With PBEsol, we obtain for Ti substituting for In (site 3 of 7) in In7AlP2Sb6 in Pm (1 in 14) an energy of substitution of 0.57 eV.